crystal	system	method	energy relative to the P4mm structure [meV/atom]
cubic TiSrO₃	input space group Pmmm, No. 47	rigid-ion Morse (force field)	0.00